Within r²SCAN, trigonal NbMgTeO₆ in P3̄1c is found to have a states at Fermi level with spin-orbit coupling of 0.09 per eV per atom.